DFT results

r2SCAN run on CaRhSn (P-62m) finished: nearest neighbours (Rh–Sn) = 2.74 Å, nearest neighbours (Ca–Rh) = 2.95 Å
r2SCAN run on Sc2Mn3Fe (Cmcm) finished: nearest neighbours (Mn–Fe) = 2.50 Å, nearest neighbours (Mn–Mn) = 2.50 Å, nearest neighbours (Sc–Mn) = 2.93 Å